Q: What does r2SCAN give for ZrHg2In (space group P4/mmm)?
A: The magnitude of the Hg quadrupole coupling constant is 223 MHz and the highest zero-field quadrupole resonance frequency of the Hg nuclei is 112 MHz.